Computed values

With ωB97M-V without VV10//ωB97X-D3(BJ), we obtain for gaseous SiMe(OMe) (name: methoxo(methyl)silicon) a permanent dipole moment of 0.67 D. With rev-vdW-DF2//r2SCAN+rVV10, we obtain for the etch step (*Si)2(*SiH)SiH + HF(g) + H2O(g) → (*Si)2SiHF + *SiH2 + H2O(g) (HF breaking the Si-Si dimer bond, with H2O as the proton's relay) on Si(100)-(2×1), with one H on each dimer atom (1.18 nm² cell) (remark: r2SCAN+rVV10 missed its lab check on barriers) a reaction barrier with respect to the adsorbed reactant of 1.22 eV, a transition-state energy relative to the separated reactants of 0.58 eV and a reverse activation barrier relative to the adsorbed products of 1.94 eV. Calculations on aqueous-phase silicon–oxygen bond cleavage by HF with participation of H3O⁺ in hydrogen silsesquioxane modeled as the SiH2(OH)–OSiH3 cluster (microsolvated by 3 additional H2O, c(preassociated etchant) = 1 mol/L, associative path) with DLPNO-CCSD(T)/CBS//B3LYP-D4 plus ωB97M-V/SMD solvation (remark: this method missed its lab check) yield a ΔG(separated reactants → reactant complex) at 25 °C of 32.3 kJ mol⁻¹, a free energy of activation from the separated reactants to the first transition state at 25 °C (Si–F bond formation with 3 hydrogen transfers) of 66.8 kJ mol⁻¹, a G(first intermediate, adduct) − G(separated reactants) at 25 °C of 18.0 kJ mol⁻¹, a Gibbs free energy of the second intermediate (adduct) relative to the separated reactants at 25 °C of 52.3 kJ mol⁻¹, a G(INT3, adduct) − G(separated reactants) at 25 °C of 26.5 kJ mol⁻¹ and a relative Gibbs energy of the post-reaction complex (25 °C, separated reactants as zero) of 12.3 kJ mol⁻¹. With a collision-limit estimate on PBE0-D3(BJ), we obtain for the gas-phase reaction Fe(EtCp)2 → Fe(EtCp) + EtCp (remark: not checked against measurements; a ground state's spin is unsure) an upper-bound log10 k(p→∞) at 200 °C, with k in s⁻¹ of -19.4, an upper-bound log10 k(p→∞) at 300 °C, with k in s⁻¹ of -12.1 and an upper-bound log10 k(p→∞) at 400 °C, with k in s⁻¹ of -6.9. Calculations on cobalt (0001) substrate carrying an adsorbed layer of atomic hydrogen (lateral cell area: 0.85 nm²) with RPBE//rev-vdW-DF2 (remark: not checked against measurements) yield a ΔEf per adsorbate at 16.5 nm^-2 vs. H2(g), mean of -0.29 eV, a ΔEf per adsorbate at 18.8 nm^-2 vs. H2(g), mean of -0.28 eV, a ΔEf per adsorbate at 21.2 nm^-2 vs. H2(g), mean of -0.19 eV and a ΔEf per adsorbate at 23.5 nm^-2 vs. H2(g), mean of -0.13 eV. With PBEsol, we obtain for polar o-ZrO2 with 12.5% of the cations replaced by Ga and 3.12% of the O sites left vacant as compensation (cell relaxed to zero stress, single Zr28Ga4O62 SQS, all units switched together through Pbcm, oxygen penetrating the cation planes) (remark: not checked against measurements; the polar phase is strongly distorted; includes an atom's hop to another site) a ferroelectric switching barrier of 136.6 meV per formula unit, a ΔE between final and initial polarization states, E_final − E_initial, with dopants kept on their original sites of 20.4 meV per formula unit and a half the switched polarization along c of 77.2 μC/cm2. Calculations on a single In-for-Ta substitution 4.2 Å under the terminating Si plane of TaSi2(10-12) with r2SCAN+rVV10 on rescaled rev-vdW-DF2 geometries (remark: the same calculation in rev-vdW-DF2 missed its lab check on pure metals) yield a ΔE_sub (In from InH3(g) − 3/2 H2(g), Ta to Ta(s)) of 2.63 eV. With r²SCAN, we obtain for an O atom (bonded to 2 In and 1 Zn; 3.96 Å from the defect) at an O vacancy holding one H (charge +1; as H on metal; the missing O was bonded to 2 In and 2 Zn; nearest metals Zn at 1.9 Å, In at 2.1 Å, In at 2.9 Å, Zn at 3.1 Å and Ga at 3.1 Å) in amorphous indium gallium zinc oxide with an atomic ratio of In:Ga:Zn = 3:1:2 (remark: such values missed their lab check; a learned potential made the glass) a ¹⁷O quadrupole coupling C_Q (eQV_zz/h) of 4.36 MHz and an electric-field-gradient (EFG) asymmetry η of 0.34. Calculations on a rutile TiO2 supercell (8 formula units) containing 1 interstitial H plus 1 Al substituting for Ti (most stable ordering in the search, (110) layer under +2% equibiaxial strain, P1 phase, a ≤ b along the ideal rutile axes, evaluated for one domain at constant strain and 0 K) with r2SCAN+rVV10 with PBEsol's Born charges and ε∞ (remark: this method missed its lab check; the cell is polar, so this may be a frozen ferroelectric's response; undoped rutile TiO2 comes out much too soft) yield a mean static relative permittivity of 241, a static relative permittivity along the film normal of 104, an εs along a of 113, a static relative permittivity along the b axis of 116 and a static dielectric tensor component εcc of 493. Calculations on [Ti(C4H6NO4)(OH)3(H2O)]⁰(aq) (distorted octahedral, singlet, ligand bound by 1 amine N and 1 carboxyl O, protonated at carboxyl O; ligand, in any protonation state: L-aspartate) with B3LYP-D4/C-PCM with no outer waters yield a highest vibrational wavenumber in the harmonic approximation of 3815 cm-1. With r2SCAN ΔSCF on r2SCAN+rVV10 geometries, we obtain for a surface O atom (bonded to Si, and to Hf of the adsorbate; 0.5 Å below the adsorbate-free surface's top heavy atom; one of 2 alike) beside the adsorbed product of the step O-H* + O-HfI3* → (O)2HfI2* + HI (earlier: HfI4 binds at O-H and loses I as HI) on a-SiO2 (4.1 OH/nm²) (coverage = 0.69/nm2) (remark: its lab check passed, but had no case like this; one small patch, and a learned potential made the glass; the surface is metastable, as it has a lower form; the product may have lower forms) an O 1s core-level binding energy (CLBE, from the surface's pre-adsorption vacuum level, aligned to one measured peak) of 537.46 eV, an O 1s binding energy shift relative to the substrate peak of -0.75 eV, an O 1s XPS shift due to initial-state effects, measured from the substrate's own peak of -0.09 eV and a ΔBE_final(O 1s) vs. substrate peak of -0.66 eV. With r²SCAN, we obtain for an O atom (bonded to 4 In; 3.53 Å from the defect) at interstitial H (charge -1; as a hydroxyl; nearest metals Ga at 2.5 Å, Ga at 2.5 Å, In at 2.5 Å, In at 2.6 Å and In at 2.7 Å) in amorphous oxide of In and Ga in the atomic ratio 3:1 (remark: such values missed their lab check; a learned potential made the glass; metals trap two of the electrons, and in HSE06 such forms are almost never as stable as charge +1) a ¹⁷O quadrupole coupling C_Q (eQV_zz/h) of 3.17 MHz and an electric-field-gradient (EFG) asymmetry η of 0.66. With r²SCAN, we obtain for N on O's site in amorphous In-Ga-Zn oxide (In:Ga:Zn = 2:1:2) (at an O site originally bonded to Ga at 1.90 Å, Zn at 2.05 Å, Zn at 2.05 Å, Zn at 2.05 Å) (remark: a learned potential made the glass; not checked against measurements, and a related check on crystals missed; one site in one model) an O vacancy filling energy relative to ½N2 (q = 0 empty, q = -1 filled, EF at the CBM, negative if exothermic) of -0.02 eV and an O vacancy filling energy relative to ½N2 (q = +2 empty, q = -1 filled, EF at the CBM, negative if exothermic) of 1.20 eV. With rev-vdW-DF2, we obtain for I atom adsorbed on the Si-terminated CoSi2(111) surface a ΔZPE of adsorption of 0.01 eV, a net atoms-in-molecules (AIM) charge of the adsorbate of -0.25 e, a ΔΦ upon adsorption (1 adsorbate per 1.12 nm²) of -0.14 eV and a top harmonic vibrational frequency of the adsorbed species of 111 cm-1. With r²SCAN, we obtain for an O atom (bonded to 2 In, 1 Ga and 1 Zn; 3.77 Å from the defect) at interstitial H (charge +1; as a hydroxyl; nearest metals Zn at 2.5 Å, Zn at 2.5 Å, In at 2.8 Å, Zn at 3.4 Å and In at 3.5 Å) in InGaZnO4 (amorphous, low density, 5.53 g/cm³) (remark: not checked against measurements; a learned potential made the glass; without the cell's charged background, about 0.2 eV higher per unit of positive charge; with the core hole its sign may differ) an O 1s XPS binding energy shift (initial-state approximation) referenced to the mean of all O sites in the defect-free film of -0.33 eV and an initial-state chemical shift of the O 1s XPS binding energy from the same atom's defect-free value of 0.18 eV. With RPBE, we obtain for hexagonal AlN (P6_3mc) (wurtzite, [0001] tension at a fixed hydrostatic pressure of 8 GPa, other stress components relaxed, stress and strain relative to the hydrostatic state) a true stress at 15% elongation of 44.1 GPa, a true stress at 17.5% elongation of 45.5 GPa, a true stress at 18.8% elongation of 45.0 GPa and a true stress at 20% elongation of 43.8 GPa. With rev-vdW-DF2, we obtain for AsH3 adsorbed on the clean Mo(110) surface (associative (non-dissociative) adsorption at 0.89 nm⁻²) (remark: the same calculation in r2SCAN+rVV10 missed its lab check; at best metastable, as a reacted form is lower in r2SCAN+rVV10) an energy of adsorption, negative when adsorption is favorable of -1.04 eV. With HSE06 ΔSCF, we obtain for the mean line of the regular Si atoms inside the amorphous SiO2 in a stack of bilayer of a-ZrO2 on top of a-SiO2 (remark: one small model of the interface) a Si 2p core-level binding energy referenced to the a-ZrO2 VBM (calibrated against one experimental line) of 100.13 eV. Calculations on the reaction Rh(C2H4)(Cp)* → Rh(C2H4)* + (Cp)* on Rh(111) with optB88-vdW//rev-vdW-DF2 (remark: the same calculation in rev-vdW-DF2 missed its lab check; DFT didn't follow the whole path) yield a reaction barrier measured from the adsorbed reactant of 0.11 eV. Calculations on a regular As-As bond near the Al2O3/As-terminated In0.5Ga0.5As(001) interface (1.2 Å into the In0.5Ga0.5As from interface 1, the upper As-terminated (001) face of In0.5Ga0.5As against Al2O3, total charge 0, reaction: among the atoms of As-As + H2O, a step that breaks As-Al and O-H and forms As-H) with r2SCAN+rVV10 (remark: one path at one site in one model; a more direct path may be much lower; not checked against measurements) yield an apparent activation energy relative to the separated neutral site and gas-phase H2O of 0.04 eV. Calculations on an isolated neutral K–Ti atom pair (interaction energy as a fraction of the bare internuclear repulsion, lowest state identified) with scalar-relativistic r2SCAN (remark: not checked against measurements; r2SCAN's free Ti atom has a configuration that isn't the lowest in CCSD(T)) yield a φ(r = 0.8 Å) of 0.0260, a φ(r = 0.9 Å) of 0.0184, a φ(r = 1 Å) of 0.0138, a φ(r = 1.1 Å) of 0.0104, a φ(r = 1.2 Å) of 0.00775 and a φ(r = 1.3 Å) of 0.00576. With PBEsol, we obtain for C at the (21-31) twin boundary in hcp Ru (one solute atom per 0.93 nm²) (remark: only its sign in r2SCAN was checked against measurements) a Rice-Wang change in cleavage work per impurity atom (negative when embrittling), impurity at its minimum-energy site on either cleaved surface of -0.49 eV. Calculations on the •Ga≡N3 defect near the interface of SiO2 on polar-face Al0.25Ga0.75N (0.6 Å into the Al0.25Ga0.75N from interface 1, the metal face, (0001), of Al0.25Ga0.75N against SiO2, total charge 0, reaction: among the atoms of Ga• + HF, a step that breaks O-H and forms O-H) with HISS + transition-state theory with a kT/h prefactor (remark: one path at one site in one model; a more direct path may be much lower; not checked against measurements) yield a log10 kr (s⁻¹, ZPE-corrected, T = 125 °C) of 3.7 and a log10 kr (s⁻¹, ZPE-corrected, T = 400 °C) of 7.7. With HSE06 ΔSCF, we obtain for a C atom (bonded to 4 Si at 1.90 to 1.96 Å; 1.9 Å from the defect's centre; 1.2 Å into the 4H-SiC from the interface at the Si face (0001) of 4H-SiC) at a Si dangling bond (backed by three C) (charge 0; spin moment 1 μB; 0.7 Å into the 4H-SiC from the interface at the Si face (0001) of 4H-SiC) in a stack of model 3 of SiO2 on polar 4H-SiC surfaces (remark: atoms' shifts narrowly missed their lab check; one small model of the interface; the mean of any spin-split line) a C 1s core-level shift relative to the mean binding energy inside defect-free 4H-SiC of 0.45 eV. Calculations on SiPh(OMe)3 adsorbed on amorphous Al2O3 with 7.2 OH per nm² (associative (non-dissociative) adsorption at 0.45 nm⁻²) with RPBE-D3//r2SCAN+rVV10 (remark: not checked against measurements; one small patch, and a learned potential made the glass; the surface is metastable, as it has a lower form) yield an energy of adsorption, negative when adsorption is favorable of -1.55 eV. With HSE06, we obtain for Sn replacing one Se atom in isolated 1L puckered SnSe (remark: an unsure charge correction; such values missed their lab check) a charge-state transition level (2+/0) referenced to the VBM of 0.35 eV, a charge-state transition level (2+/0) under the CBM of 1.25 eV and a vacuum-referenced (+2/0) charge transition level of -4.43 eV. With ωB97M-V/SMD//B3LYP-D4 with no outer waters, we obtain for the aqueous conversion of [Ru(C6H5O7)(OH)(H2O)2]⁻ (octahedral, doublet, ligand bound by 1 alcohol O and 2 carboxyl O, protonated at carboxyl O) to [Ru(C6H5O7)(OH)(H2O)2]⁻ (octahedral, doublet, ligand bound by 1 alcohol OH and 2 carboxyl O, protonated at coordinated alcohol O) (ligand, in any protonation state: citrate) (remark: not checked against measurements) a standard Gibbs free energy change at 25 °C of 11.9 kJ mol⁻¹. Calculations on the reaction Si-OH + HCl → Si-Cl + H2O of one molecule with one Si-OH bond in SiO2 (amorphous, Si:OH = 6:1, model formula Si36O75H6) (at one 1.62 Å bond picked as typical, with the attacked Si bonded to 4 O, and the leaving O to 1 H and 1 Si at an angle of 122° to the bond, before the molecule comes) with r2SCAN+rVV10 (remark: the glass is a bond-switching model) yield a Bader charge on Si at the site of attack of 3.26 e and a partial charge (Bader) on the leaving O of -1.47 e. Calculations on aqueous [Au(NO3)(H2O)3]²⁺ (square planar, singlet, ligand bound by 1 O; ligand, in any protonation state: nitrate) with B3LYP-D4/C-PCM with 12 explicit outer waters yield a ⟨r(Au–O_lig)⟩ of 2.010 angstrom, a mean Au–O(aqua) distance of 2.002 angstrom, a number of H-bonds donated to outer-shell waters of 6 and a number of hydrogen bonds donated to the solute by outer-shell water molecules of 2. With transition-state theory on r2SCAN+rVV10, we obtain for one Ne atom in a-BN with sp² hybridization (bottleneck of one cell, ring atoms: 6 B and 6 N, center to nearest atom of unperturbed glass: 1.88 Å, shortest contact: 2.17 Å for Ne–B) (remark: not checked against measurements; the glass is a bond-switching model; uncertain by an order of magnitude or more; a real film may be far more permeable) a common logarithm of that cell's permeation coefficient in mol/(m s Pa) for a dilute gas at 25 °C of -64.6, a common logarithm of that cell's permeation coefficient in mol/(m s Pa) for a dilute gas at 200 °C of -45.8 and a common logarithm of that cell's permeation coefficient in mol/(m s Pa) for a dilute gas at 400 °C of -36.4. Calculations on the gas-phase reaction Al(CH3CH(CH2)CH3)Br2 → Al(CH3CHCH2)Br2 + CH3 with RPBE//PBE0-D3(BJ) (remark: not checked against measurements) yield an enthalpy of reaction at 298 K of 278.1 kJ mol⁻¹. With PBEsol, we obtain for Si substituting for Co at the coincidence interface of B20 CoSi(001) with Ru(0001) (one antisite atom per 0.96 nm², matched at 5:15 surface cells, rotated by 11.6°, Ru strained by 2.5% and -1.4%) (remark: the same calculation in r2SCAN missed its lab check; an idealized interface, with no sites tried inside the Ru; the interface was relaxed in a higher electronic state; the conductor would break within itself first) a per-antisite change in W_sep, Rice–Wang, antisite on the Ru fracture surface (embrittling if negative) of -0.61 eV.